Simulation summary

- AlO<sub>3</sub>V [P1, No. 1]: r2SCAN+U shear modulus 90.6 GPa, tensile modulus 230 GPa, negative ratio of transverse to axial strain 0.27, ρ 4.07 g/cc, bulk modulus 167 GPa, universal anisotropy index A^U 0.19